Relaxed structures from a DFT study of interstitial Si in Al8SbAs7 (F-43m)

They can include metastable forms and reference structures, such as a clean host or a free molecule. Learned potentials proposed many of the starting structures, and made any amorphous part.

A periodic cell (Al64As56Sb8Si, charge +1, atomic moments summing to 0.4 μB), relaxed in r2SCAN with forces of up to 0.12 eV/Å left:
129
Lattice="-11.485 0 11.485 0 11.485 11.485 -11.485 11.485 0" pbc="T T T"
Sb -5.767 5.757 0.046
As -2.854 2.84 0.053
As -11.413 8.66 2.809
As -5.726 2.861 2.88
As -2.863 5.739 2.88
As -8.621 5.75 2.882
As -5.753 8.621 2.892
As -14.342 11.462 2.885
As -11.482 14.348 2.885
Al -4.299 4.307 4.313
Al -7.171 7.171 4.325
Al -10.025 10.078 4.314
Al -12.908 12.904 4.318
Sb -11.433 5.748 5.74
As -5.731 5.742 5.739
As -8.611 8.624 5.742
As -11.478 11.471 5.75
As -14.348 14.347 5.735
As -8.602 14.35 5.749
Al -7.174 4.316 7.153
Al -4.302 7.179 7.167
Al -12.891 10.034 7.185
Al -7.221 10.007 7.239
Al -10.042 12.911 7.173
Al -15.726 12.971 7.225
Al -12.972 15.728 7.23
Al -9.981 7.29 7.28
As -5.754 2.868 8.585
As -8.621 5.736 8.596
As -2.864 5.748 8.6
As -17.226 8.629 8.641
As -5.727 8.622 8.604
As -20.086 11.492 8.612
As -14.354 11.456 8.591
As -8.606 11.491 8.618
As -11.469 14.35 8.602
As -5.744 14.374 8.641
As -11.419 2.843 8.666
As -11.5 8.607 8.653
As -14.359 5.746 8.816
Al -7.244 7.249 9.964
Al -9.973 9.992 10
Al -4.307 10.081 10.027
Al -18.647 12.92 10.048
Al -12.969 12.957 9.957
Al -15.733 15.727 9.957
Al -10.031 15.79 10.026
Al -12.905 18.662 10.025
Al -10.024 4.328 10.086
Al -15.785 10.062 10.067
Al -7.169 12.914 10.061
Al -12.894 7.199 10.164
Sb -5.765 5.731 11.43
As -2.852 8.646 11.427
As -14.36 14.328 11.436
As -11.452 17.233 11.439
As -11.456 5.739 11.526
As -20.081 8.62 11.481
As -14.361 8.644 11.525
As -8.606 8.608 11.489
Sb -22.944 11.491 11.478
As -17.221 11.491 11.486
Sb -11.481 11.483 11.478
As -5.735 11.483 11.485
As -20.081 14.354 11.484
As -8.607 14.361 11.476
Al -12.894 15.772 12.798
Al -12.905 4.308 12.94
Al -10.031 7.18 12.937
Al -18.647 10.056 12.917
Al -7.169 10.051 12.907
Al -15.784 12.92 12.904
Al -4.307 12.889 12.939
Al -10.023 18.648 12.879
Al -15.76 18.757 12.855
Al -12.976 21.492 12.946
Al -15.732 7.245 13.007
Al -12.968 10.013 13.006
Al -21.465 12.988 12.984
Al -9.976 12.972 12.961
Al -18.717 15.746 12.971
Al -7.243 15.718 13.003
As -14.356 17.227 14.143
As -5.741 8.589 14.323
As -8.607 11.476 14.347
As -17.217 14.361 14.331
As -11.501 14.36 14.307
As -11.47 8.619 14.362
As -20.078 11.492 14.354
As -14.354 11.513 14.371
As -20.088 17.227 14.366
Al -12.937 18.733 15.525
Al -12.97 7.241 15.738
Al -15.726 10.002 15.741
Al -18.704 12.992 15.729
Al -7.222 12.959 15.727
Al -21.467 15.729 15.741
Al -9.986 15.682 15.68
Al -15.791 15.847 15.71
Al -15.734 21.431 15.704
Al -10.044 10.058 15.792
Al -12.894 12.934 15.782
Al -18.665 18.671 15.786
As -14.349 8.622 17.231
As -8.605 8.622 17.22
Sb -17.205 11.514 17.237
As -11.478 11.499 17.215
As -8.613 14.349 17.219
As -14.324 14.406 17.224
Sb -22.962 17.227 17.227
As -17.245 17.235 17.226
Si -14.132 17.262 17.225
As -14.328 20.044 17.228
Sb -17.202 22.941 17.217
Al -12.909 10.067 18.647
Al -10.035 12.904 18.649
Al -15.73 13.023 18.741
Al -18.659 15.786 18.663
Al -21.468 18.727 18.712
Al -18.715 21.475 18.723
Al -15.814 18.62 18.762
Al -12.95 15.728 18.903
As -11.483 8.624 20.081
As -14.343 11.508 20.081
As -20.085 17.227 20.083
Al -12.977 12.973 21.495
Al -18.719 18.714 21.478
Al -21.466 21.473 21.463
Al -15.76 15.694 21.589

A periodic cell (Al64As56Sb8Si, charge +3, atomic moments summing to 0.4 μB), relaxed in r2SCAN:
129
Lattice="-11.485 0 11.485 0 11.485 11.485 -11.485 11.485 0" pbc="T T T"
As -2.888 2.882 0.009
As -8.602 8.597 0.009
Al -4.312 4.308 4.29
Al -7.177 7.173 4.291
Al -10.09 10.047 4.331
Al -12.921 12.88 4.33
Sb -5.749 0.026 5.724
As -8.58 2.905 5.689
As -2.863 2.877 5.714
Sb -11.461 5.737 5.725
As -5.735 5.749 5.718
Sb -0.019 5.731 5.719
As -14.355 8.614 5.746
As -8.607 8.622 5.713
Sb -5.755 11.468 5.719
As -11.483 11.486 5.756
As -8.611 14.356 5.766
Al -7.159 4.328 7.146
Al -4.31 7.176 7.156
Al -9.998 7.262 7.216
Al -12.918 10.049 7.173
Al -7.242 9.992 7.229
Al -10.052 12.916 7.187
Al -15.708 12.972 7.219
Al -12.978 15.727 7.232
As -5.723 2.899 8.583
As -14.368 5.757 8.62
As -8.588 5.766 8.583
As -2.873 5.752 8.593
As -17.212 8.601 8.62
As -11.486 8.618 8.605
As -5.733 8.614 8.593
As -0.025 8.601 8.59
As -14.35 11.482 8.603
As -8.613 11.485 8.601
As -2.886 11.462 8.59
As -5.752 14.347 8.606
As -11.484 14.355 8.602
As -8.621 17.216 8.606
Al -10.051 1.438 9.932
Al -10.064 4.454 10.033
Al -12.921 7.199 10.034
Al -7.229 7.265 9.986
Al -15.77 10.049 10.034
Al -9.989 9.997 9.977
Al -4.336 10.052 10.047
Al -18.52 12.908 10.037
Al -7.187 12.914 10.038
Al -12.973 12.979 9.979
Al -15.706 15.739 9.987
Al -10.055 15.782 10.038
Al -12.918 18.633 10.048
Sb -5.764 5.721 11.456
As -11.5 5.775 11.493
As -14.356 8.614 11.471
As -8.614 8.621 11.477
As -2.891 8.595 11.455
As -17.196 11.468 11.493
Sb -11.485 11.483 11.465
As -5.753 11.487 11.466
As -20.124 14.335 11.517
As -14.349 14.355 11.478
As -8.617 14.351 11.46
As -11.482 17.217 11.467
Sb -11.544 22.913 11.558
Al -12.918 4.316 12.893
Al -10.048 7.207 12.909
Al -18.655 10.053 12.895
Al -7.176 10.056 12.899
Al -15.766 12.923 12.91
Al -4.34 12.908 12.901
Al -12.915 15.795 12.9
Al -10.062 18.631 12.902
Al -15.735 7.236 12.958
Al -12.975 9.998 12.955
Al -9.994 12.978 12.951
Al -7.247 15.725 12.952
Al -15.755 18.699 12.979
Si -21.505 12.946 13.05
Al -18.665 15.79 13.083
Al -13.096 21.358 13.092
As -14.35 5.73 14.342
As -17.239 8.621 14.343
As -11.489 8.618 14.338
As -5.757 8.614 14.34
As -14.354 11.483 14.34
As -8.618 11.479 14.327
As -11.492 14.352 14.33
As -5.736 14.364 14.331
As -14.356 17.214 14.342
As -8.606 17.235 14.333
As -8.63 5.773 14.363
As -20.116 11.514 14.361
As -2.897 11.5 14.362
As -22.939 14.34 14.357
As -17.196 14.342 14.364
As -11.471 20.072 14.363
Al -12.978 7.24 15.713
Al -15.731 9.993 15.715
Al -7.234 12.974 15.678
Al -9.997 15.737 15.68
Al -12.999 18.704 15.738
Al -15.749 21.454 15.736
Al -10.05 10.051 15.75
Al -12.92 12.921 15.752
Al -18.71 13.021 15.756
Al -21.432 15.742 15.757
Al -15.796 15.814 15.793
Al -18.643 18.659 15.792
As -14.358 8.612 17.212
As -8.643 8.593 17.191
As -11.507 11.463 17.18
As -14.378 14.329 17.191
As -17.234 17.222 17.229
Al -10.042 12.929 18.463
Al -12.927 10.045 18.633
Al -13.088 15.811 18.614
Al -15.798 18.657 18.639
Al -18.645 21.367 18.615
Al -15.761 12.978 18.702
Al -18.656 15.797 18.665
Al -21.477 18.693 18.706
As -8.582 11.483 20.042
As -11.489 14.39 20.04
Al -13.081 12.991 21.459
Al -15.753 15.732 21.454
Al -18.723 18.7 21.455
Al -21.465 21.376 21.462
Sb -17.23 17.224 22.959

A periodic cell (Al64As56Sb8Si, charge -2), relaxed in r2SCAN:
129
Lattice="-11.485 0 11.485 0 11.485 11.485 -11.485 11.485 0" pbc="T T T"
As -8.603 8.607 0.01
As -2.838 0.05 2.887
As -5.733 2.885 2.87
As -8.613 5.754 2.877
As -11.481 8.607 2.89
As -5.74 8.616 2.877
As -8.608 11.483 2.882
Al -4.296 4.326 4.311
Al -7.17 7.182 4.322
Al -10.052 10.065 4.316
Al -12.839 12.996 4.28
Sb -5.746 0.046 5.746
As -2.85 2.894 5.737
As -11.51 11.484 5.734
As -8.621 2.885 5.757
As -5.735 5.748 5.754
As -8.615 8.616 5.75
As -2.844 8.598 5.76
Sb -5.714 11.459 5.778
As -8.612 14.252 5.825
Al -12.95 10.065 7.136
Al -7.179 4.327 7.193
Al -10.009 7.245 7.244
Al -4.296 7.177 7.194
Al -10.072 12.872 7.177
Al -15.732 13.022 7.244
Al -12.941 15.763 7.222
Al -7.226 9.981 7.261
As -5.755 2.894 8.64
As -8.627 5.751 8.629
As -11.538 8.628 8.589
As -5.73 8.599 8.646
As -14.374 11.49 8.603
As -8.612 11.494 8.611
As -11.478 14.355 8.608
As -14.34 17.236 8.635
As -8.604 0.051 8.652
As -11.454 2.883 8.653
As -2.836 11.446 8.655
As -5.716 14.218 8.746
Al -10.029 10.035 9.926
Al -13.021 7.162 9.954
Al -7.254 7.237 10.026
Al -15.84 10.065 10.027
Al -13.004 13.008 9.973
Al -15.753 15.763 10.034
Al -10.042 15.808 10.034
Al -10.018 4.311 10.119
Al -4.291 10.035 10.085
Al -7.172 12.854 10.114
Al -18.695 12.996 10.136
Al -12.899 18.673 10.076
As -11.634 5.745 11.344
As -14.387 8.628 11.438
As -8.66 8.702 11.412
As -14.322 2.883 11.522
Sb -22.918 11.533 11.542
As -17.243 11.484 11.467
Sb -11.513 11.508 11.462
As -5.724 11.468 11.512
As -14.368 14.356 11.498
As -8.618 14.354 11.478
As -11.483 17.211 11.494
As -14.334 20.099 11.524
As -20.001 14.5 11.629
Sb -17.262 17.234 11.555
Al -10.364 7.379 12.612
Al -13.049 10.035 12.946
Al -18.66 10.064 12.924
Al -7.194 10.086 12.888
Al -15.799 12.872 12.905
Al -4.292 12.925 12.919
Al -12.942 15.808 12.935
Al -10.06 18.663 12.917
Al -12.856 4.31 12.96
Al -15.733 7.245 12.966
Al -10.01 12.995 12.967
Al -21.437 13.077 13.026
Al -7.239 15.739 12.973
Al -15.746 18.724 13.011
Al -12.953 21.504 12.997
Al -18.653 15.969 13.376
As -9.037 6.011 13.936
As -14.348 5.752 14.349
As -11.564 8.701 14.316
As -5.754 8.712 14.307
As -8.632 11.501 14.344
As -14.365 11.493 14.363
As -17.154 14.253 14.363
As -11.498 14.355 14.36
As -14.39 17.193 14.39
As -22.83 14.501 14.463
Al -19.105 18.984 15.354
Al -12.948 7.236 15.722
Al -7.251 13 15.725
Al -10.003 15.741 15.738
Al -13.012 18.713 15.733
Al -15.743 21.53 15.723
Al -15.714 9.981 15.751
Al -10.089 10.087 15.781
Al -12.863 12.854 15.803
Al -18.695 12.951 15.767
Al -21.074 15.973 15.812
Al -15.707 15.633 15.877
As -18.514 16.846 15.948
As -8.669 8.713 17.22
Sb -22.903 17.232 17.199
Sb -11.501 17.231 17.235
As -14.386 20.125 17.206
As -11.465 11.469 17.252
As -14.231 14.219 17.259
Si -16.877 16.804 17.586
Al -15.853 18.686 18.609
Al -12.89 10.035 18.684
Al -10.057 12.925 18.683
Al -12.975 15.712 18.739
Al -21.449 18.725 18.714
Al -18.739 21.528 18.718
Al -15.696 12.943 18.764
Al -18.583 15.632 18.758
As -14.419 17.222 20.043
As -20.072 17.193 20.071
As -22.936 20.1 20.126
As -17.256 20.125 20.075
Al -12.954 12.975 21.507
Al -15.722 15.711 21.488
Al -18.728 18.713 21.45
Al -21.463 21.505 21.506
Sb -17.228 17.23 22.961

A periodic cell (Al64As56Sb8Si, charge -1, atomic moments summing to 0.4 μB), relaxed in r2SCAN:
129
Lattice="-11.485 0 11.485 0 11.485 11.485 -11.485 11.485 0" pbc="T T T"
As -8.609 8.6 0.017
As -11.497 8.619 2.891
As -5.749 8.601 2.884
As -14.286 11.449 2.872
As -8.611 11.472 2.878
Si -6.133 3.598 3.619
Al -7.179 7.157 4.325
Al -10.061 10.051 4.321
Al -12.896 12.926 4.307
Al -4.148 4.493 4.473
As -8.624 8.614 5.742
As -11.485 11.488 5.749
As -5.721 5.844 5.846
As -14.383 8.635 5.752
As -2.856 8.61 5.754
Sb -5.741 11.476 5.75
As -14.299 14.357 5.769
As -8.608 14.352 5.76
Al -7.184 4.317 7.156
Al -10.007 7.241 7.243
Al -4.298 7.212 7.218
Al -7.251 9.991 7.243
Al -12.93 10.062 7.177
Al -10.054 12.911 7.188
Al -15.746 12.993 7.213
Al -12.948 15.731 7.254
As -8.615 0.004 8.612
As -11.503 2.887 8.632
As -5.751 2.881 8.603
As -8.623 5.741 8.615
As -14.381 5.754 8.632
As -11.505 8.62 8.62
As -5.759 8.585 8.589
As -14.38 11.487 8.605
As -8.614 11.494 8.628
As -11.482 14.348 8.619
As -5.745 14.341 8.633
As -14.339 17.233 8.615
As -8.608 17.215 8.63
As -11.475 20.089 8.614
Al -4.271 9.938 9.949
Al -7.252 7.24 9.995
Al -10 9.995 9.997
Al -18.658 12.919 10.042
Al -12.995 12.977 9.985
Al -15.732 15.737 9.98
Al -10.077 15.788 10.048
Al -10.057 4.319 10.055
Al -12.928 7.178 10.061
Al -15.808 10.055 10.05
Al -7.153 12.897 10.095
Al -12.894 18.638 10.055
As -5.677 11.306 11.311
As -14.278 2.879 11.446
As -8.611 2.872 11.477
Sb -5.742 5.745 11.478
As -11.481 5.751 11.488
As -14.377 8.611 11.483
As -8.614 8.629 11.498
As -17.234 11.488 11.489
Sb -11.506 11.486 11.486
As -14.362 14.36 11.491
As -8.664 14.364 11.454
As -11.484 17.224 11.492
Sb -5.762 17.172 11.547
As -14.329 20.073 11.467
Al -4.071 12.663 12.647
Al -12.888 4.31 12.927
Al -10.048 7.185 12.915
Al -18.655 10.041 12.924
Al -7.155 10.096 12.907
Al -15.797 12.917 12.92
Al -12.916 15.796 12.924
Al -10.097 18.691 12.93
Al -15.74 7.222 12.99
Al -12.993 9.987 12.979
Al -21.464 12.969 12.975
Al -10.002 12.976 12.982
Al -18.72 15.736 12.978
Al -7.33 15.716 13.036
Al -15.733 18.728 12.972
Al -12.951 21.446 12.974
As -6.092 13.472 13.482
As -11.478 8.621 14.349
As -5.747 8.627 14.345
As -14.29 5.781 14.352
As -8.608 5.754 14.357
As -14.362 11.488 14.365
As -8.665 11.458 14.377
As -22.95 14.355 14.357
As -17.227 14.356 14.361
As -11.494 14.361 14.367
As -14.364 17.226 14.358
As -8.694 17.294 14.356
Al -12.941 7.258 15.736
Al -15.73 9.978 15.742
Al -18.72 12.974 15.742
Al -7.34 13.057 15.731
Al -21.46 15.736 15.742
Al -13.004 18.733 15.747
Al -15.75 21.504 15.721
Al -10.077 10.048 15.794
Al -12.916 12.918 15.802
Al -9.998 15.744 15.758
Al -15.8 15.798 15.803
Al -18.654 18.674 15.794
As -8.611 8.624 17.22
As -11.491 11.483 17.234
Sb -5.77 11.547 17.173
As -14.366 14.352 17.231
Sb -22.949 17.234 17.238
As -17.235 17.228 17.233
Sb -11.516 17.236 17.241
As -8.716 14.343 17.32
Al -12.896 10.045 18.649
Al -10.11 12.919 18.71
Al -15.731 12.965 18.736
Al -13.004 15.741 18.737
Al -18.653 15.789 18.678
Al -21.446 18.722 18.729
Al -15.809 18.669 18.667
Al -18.707 21.505 18.696
As -14.331 11.458 20.084
As -17.242 20.103 20.103
Al -12.95 12.964 21.457
Al -15.744 15.722 21.499
Al -18.702 18.694 21.508
Al -21.448 21.459 21.472
Sb -22.951 22.951 22.962

A periodic cell (Al64As56Sb8Si), relaxed in r2SCAN:
129
Lattice="-11.485 0 11.485 0 11.485 11.485 -11.485 11.485 0" pbc="T T T"
As -2.883 2.901 0.034
As -8.579 8.586 0.012
As -2.886 0.025 2.879
As -5.739 2.875 2.878
As -0.099 2.936 2.944
As -8.608 5.749 2.876
As -2.926 5.781 2.923
As -11.467 8.601 2.87
As -5.729 8.582 2.899
As -8.564 11.44 2.887
Al -4.338 4.321 4.343
Al -7.172 7.166 4.334
Al -10.072 10.045 4.31
Al -12.953 12.935 4.332
Sb -5.736 0.005 5.737
Sb -11.474 5.752 5.734
As -14.343 8.624 5.736
As -8.62 8.617 5.742
As -11.487 11.496 5.72
Sb -5.756 11.484 5.743
As -8.599 2.879 5.75
As -2.891 2.88 5.76
As -5.77 5.73 5.786
As -2.879 8.621 5.785
Sb -11.493 17.228 5.754
Al -7.195 4.301 7.237
Al -4.329 7.171 7.193
Al -7.24 9.987 7.245
Al -12.902 10.064 7.161
Al -10.054 12.922 7.16
Al -9.978 7.221 7.258
Al -15.741 12.985 7.252
Al -12.989 15.739 7.25
As -14.342 5.756 8.614
As -17.202 8.617 8.607
As -11.48 8.627 8.598
As -5.748 8.609 8.635
As -14.335 11.482 8.6
As -8.615 11.5 8.606
As -17.25 14.306 8.646
As -11.472 14.358 8.609
As -14.369 17.232 8.634
As -11.484 20.085 8.612
As -8.679 5.688 8.677
Al -12.921 7.228 10.048
Al -7.273 7.216 9.983
Al -15.737 10.037 10.04
Al -9.99 9.999 9.988
Al -12.97 12.981 9.987
Al -15.751 15.707 9.988
Al -10.045 15.797 10.049
Al -10.254 4.257 10.145
Al -4.315 10.071 10.051
Al -18.635 12.768 10.099
Al -7.175 12.922 10.051
Al -12.908 18.655 10.056
As -19.986 14.405 11.427
Sb -11.506 22.888 11.439
Sb -17.215 5.741 11.486
Sb -5.753 5.737 11.476
As -11.538 5.847 11.521
As -14.355 8.611 11.495
As -8.611 8.623 11.486
As -2.852 8.638 11.48
As -17.122 11.429 11.5
Sb -11.483 11.486 11.489
As -5.747 11.492 11.486
As -14.346 14.361 11.488
As -8.61 14.359 11.482
As -11.477 17.224 11.485
Al -10.976 2.507 12.117
Si -20.485 12.053 12.1
Al -10.066 7.225 12.917
Al -18.591 10.017 12.924
Al -7.177 10.061 12.912
Al -15.753 12.908 12.913
Al -4.326 12.935 12.908
Al -12.906 15.794 12.914
Al -10.036 18.647 12.906
Al -12.973 4.404 12.962
Al -15.738 7.244 12.993
Al -12.975 9.992 12.988
Al -9.986 12.982 12.982
Al -7.232 15.738 12.981
Al -18.693 15.763 13.049
Al -15.732 18.726 12.97
Al -13 21.465 13.059
As -5.747 8.617 14.346
As -14.351 17.224 14.344
As -8.634 5.765 14.359
As -11.486 8.622 14.384
As -14.35 11.482 14.379
As -8.611 11.481 14.36
As -17.195 14.35 14.357
As -11.484 14.357 14.361
Al -18.71 13.008 15.729
Al -7.236 12.986 15.734
Al -21.488 15.748 15.732
Al -9.981 15.732 15.736
Al -12.978 18.719 15.731
Al -15.737 21.476 15.731
Al -12.994 7.253 15.763
Al -15.733 9.982 15.75
Al -10.054 10.059 15.802
Al -12.908 12.916 15.801
Al -15.786 15.806 15.795
Al -18.655 18.663 15.792
As -8.61 8.607 17.215
As -11.489 11.474 17.232
As -20.101 14.367 17.218
As -14.368 14.351 17.211
As -17.219 17.234 17.222
Al -10.044 12.915 18.613
Al -18.653 15.8 18.648
Al -12.92 10.062 18.682
Al -15.734 12.977 18.723
Al -12.994 15.749 18.682
Al -21.472 18.717 18.716
Al -15.779 18.665 18.652
Al -18.703 21.461 18.697
As -11.485 14.353 20.008
As -14.34 11.503 20.127
As -8.606 11.475 20.051
As -17.233 14.357 20.091
As -20.089 17.22 20.091
Al -21.403 21.431 21.438
Al -12.949 13.077 21.483
Al -15.731 15.738 21.466
Al -18.697 18.71 21.461

A periodic cell (Al32As28Sb4Si), relaxed in r2SCAN with forces of up to 0.11 eV/Å left:
65
Lattice="0 11.485 0 -11.485 0 0 0 0 11.485" pbc="T T T"
As -5.748 0.04 0.009
Sb -5.755 5.737 0.02
As -8.635 8.617 0.041
As -2.898 8.624 0.017
Sb -0.003 11.423 0.053
Al -4.325 1.485 1.427
Al -1.429 4.316 1.408
Al -7.174 10.065 1.433
Al -9.958 1.476 1.46
Al -7.217 4.231 1.536
Al -10.076 7.17 1.465
Al -4.254 7.223 1.513
Al -1.497 9.897 1.515
As -2.903 11.412 2.746
As -0.005 2.837 2.812
As -8.602 0 2.88
As -5.674 2.937 2.939
As -8.648 5.723 2.881
As -2.85 5.73 2.869
As -0.03 8.547 2.946
As -5.775 8.598 2.869
Al -1.373 1.221 4.118
Al -7.21 1.519 4.232
Al -10.024 4.185 4.226
Al -4.279 10.017 4.209
Al -7.217 7.159 4.306
Al -10.046 10.018 4.297
Al -1.562 7.171 4.368
Al -4.169 4.385 4.474
As -2.863 2.485 5.481
As -8.611 2.875 5.741
As -8.65 8.579 5.738
As -2.905 8.703 5.748
As -11.445 11.465 5.715
Sb -5.794 11.454 5.731
Sb -11.474 5.658 5.836
As -5.778 5.795 5.767
Si -2.575 5.404 6.65
Al -1.297 3.521 7.009
Al -10.002 1.389 7.159
Al -4.255 1.423 7.208
Al -7.181 4.333 7.16
Al -4.444 7.377 7.193
Al -7.313 10.003 7.229
Al -1.425 10.085 7.158
Al -9.988 7.226 7.29
As -8.587 0.029 8.624
As -5.684 2.91 8.555
As -8.596 5.742 8.642
As -11.46 8.668 8.605
As -2.869 11.466 8.625
As -11.361 2.713 8.724
As -5.853 8.721 8.66
As -3.063 6.176 8.82
Al -1.501 1.425 10.049
Al -7.126 1.471 10.024
Al -4.228 4.311 9.958
Al -7.247 7.253 10.037
Al -9.959 10.02 10.003
Al -10.024 4.331 10.077
Al -1.373 7.314 10.115
Al -4.333 10.075 10.078
As -2.863 2.9 11.448
As -8.577 2.877 11.475
As 0.001 5.763 11.47

A periodic cell (Al64As56Sb8Si), relaxed in r2SCAN:
129
Lattice="-11.485 0 11.485 0 11.485 11.485 -11.485 11.485 0" pbc="T T T"
As -2.881 2.868 0.014
Sb -5.736 5.727 0.024
As -0.006 2.818 2.823
As -5.67 2.921 2.957
Al -12.862 12.691 4.129
Al -7.186 7.177 4.301
Al -10.027 10.023 4.286
Al -4.173 4.389 4.482
As -14.358 13.963 5.489
As -8.608 2.878 5.747
As -8.611 8.61 5.731
As -11.45 11.429 5.721
Sb -5.764 11.505 5.746
As -8.617 14.342 5.746
As -5.79 5.786 5.783
Sb -11.465 17.176 5.803
Si -2.573 5.433 6.638
Al -12.789 15.037 6.993
Al -7.191 4.331 7.175
Al -9.99 7.237 7.233
Al -4.444 7.371 7.187
Al -12.907 10.027 7.156
Al -7.291 10.034 7.231
Al -10.009 12.849 7.163
Al -15.728 12.888 7.21
As -8.585 0.03 8.593
As -11.482 2.875 8.616
As -5.68 2.893 8.554
As -14.358 5.746 8.615
As -8.624 5.743 8.624
As -17.215 8.604 8.616
As -11.489 8.605 8.616
As -14.338 11.444 8.616
As -8.625 11.48 8.64
As -2.886 11.492 8.63
As -5.755 14.355 8.621
As -8.592 17.213 8.631
As -5.856 8.726 8.655
As -11.362 14.205 8.707
As -3.096 6.153 8.834
Al -7.268 7.256 10.007
Al -10.001 9.978 10.008
Al -18.608 12.942 10.014
Al -12.984 12.919 10.029
Al -15.723 15.781 9.971
Al -10.057 4.319 10.054
Al -12.915 7.167 10.06
Al -15.785 10.038 10.06
Al -4.339 10.084 10.074
Al -7.185 12.919 10.065
Al -10.026 15.813 10.075
Al -12.873 18.791 10.105
As -8.584 2.874 11.443
As -11.484 5.74 11.496
Sb -5.764 5.745 11.485
As -20.084 8.623 11.477
As -14.353 8.6 11.493
As -8.64 8.605 11.525
As -2.893 8.639 11.499
Sb -11.488 11.448 11.532
As -17.211 11.496 11.464
As -5.765 11.505 11.515
As -14.342 14.383 11.452
As -8.61 14.356 11.507
As -11.487 17.245 11.463
Al -12.92 4.306 12.911
Al -18.637 10.059 12.903
Al -7.193 10.056 12.933
Al -15.788 12.943 12.887
Al -4.332 12.938 12.945
Al -21.438 12.973 12.932
Al -12.908 15.807 12.903
Al -10.034 18.655 12.899
Al -12.962 21.437 12.936
Al -15.721 7.224 12.997
Al -10.087 7.18 12.956
Al -12.986 9.963 13.021
Al -9.994 12.975 12.997
Al -18.741 15.741 12.982
Al -7.199 15.703 13.022
Al -15.742 18.718 12.979
As -2.898 11.376 14.248
As -20.086 11.475 14.337
As -14.356 11.523 14.338
As -17.218 14.368 14.339
As -14.353 17.22 14.345
As -8.605 17.23 14.341
As -11.466 20.081 14.334
As -14.329 5.733 14.37
As -17.223 8.618 14.357
As -11.512 8.587 14.421
As -5.775 8.588 14.357
As -8.612 11.487 14.381
As -11.491 14.37 14.356
As -20.144 17.205 14.381
Al -15.749 10.051 15.71
Al -18.717 12.988 15.71
Al -7.212 13.003 15.73
Al -21.509 15.659 15.717
Al -9.981 15.742 15.73
Al -12.972 18.718 15.721
Al -15.74 21.445 15.713
Al -13.034 7.204 15.836
Al -10.065 10.049 15.801
Al -12.915 12.929 15.796
Al -15.794 15.8 15.79
Al -18.685 18.637 15.8
As -14.391 8.707 17.237
As -11.48 11.5 17.228
As -14.361 14.359 17.223
As -17.234 17.22 17.224
Sb -11.484 17.225 17.224
As -20.129 20.067 17.229
As -14.357 20.084 17.22
Sb -17.257 22.917 17.208
Al -12.93 10.1 18.658
Al -10.05 12.933 18.652
Al -15.741 12.985 18.725
Al -12.98 15.736 18.72
Al -18.657 15.787 18.656
Al -15.796 18.651 18.654
Al -18.738 21.444 18.72
Al -21.469 18.711 18.773
As -11.47 8.661 20.084
Al -12.985 12.988 21.48
Al -15.735 15.735 21.48
Al -18.697 18.715 21.492
Al -21.438 21.508 21.46
Sb -11.475 11.484 22.951

A periodic cell (Al32As28Sb4Si), relaxed in r2SCAN with forces of up to 0.26 eV/Å left:
65
Lattice="0 11.485 0 -11.485 0 0 0 0 11.485" pbc="T T T"
Sb -11.483 0.021 0.018
Sb -5.667 5.847 0.001
As -2.704 8.484 0.304
Al -4.281 1.489 1.396
Al -1.373 4.304 1.433
Al -10.028 7.213 1.4
Al -6.979 9.951 1.377
Al -9.931 1.493 1.491
Al -7.228 4.322 1.459
Al -1.459 10.071 1.613
Al -4.174 7.173 1.756
As -5.731 2.915 2.81
As -8.514 11.454 2.788
As -2.895 0.074 2.905
As -11.439 2.87 2.867
As -8.609 5.784 2.858
As -11.442 8.633 2.862
As -2.792 5.619 2.971
As -5.726 8.594 3.066
Al -7.232 1.527 4.179
Al -9.975 4.276 4.244
Al -1.443 7.242 4.238
Al -10.03 10.097 4.226
Al -1.415 1.476 4.321
Al -4.314 4.253 4.327
Al -4.233 10.041 4.318
Al -7.208 7.163 4.381
As -11.447 0.023 5.694
Sb -5.752 0.089 5.731
As -8.596 2.885 5.719
As -5.741 5.692 5.713
As -8.732 8.618 5.667
As -2.816 8.634 5.721
As -2.855 2.891 5.763
Sb -11.467 5.755 5.756
Al -7.402 10.081 7.039
Al -10.069 1.479 7.146
Al -4.316 7.178 7.054
Al -1.362 10.057 7.126
Al -4.243 1.544 7.236
Al -7.173 4.313 7.168
Al -1.505 4.301 7.248
Al -10 7.25 7.265
As -5.912 8.631 8.219
As -2.794 0.043 8.523
As -8.647 0.05 8.588
As -5.727 2.919 8.627
As -0.001 2.909 8.603
As -8.577 5.765 8.609
As -2.893 5.829 8.603
As -0.004 8.64 8.643
Al -4.555 10.211 9.53
Al -7.17 7.329 9.915
Al -7.199 1.486 10.014
Al -1.47 1.514 9.996
Al -10.041 4.342 10.03
Al -4.221 4.299 9.99
Al -9.984 10.026 10.001
Al -1.432 7.19 10.084
As -5.707 0.113 11.416
Si -5.065 8.868 11.354
As -8.605 2.922 11.461
As -2.832 2.915 11.468
As -11.458 5.757 11.477
As -8.575 8.64 11.457
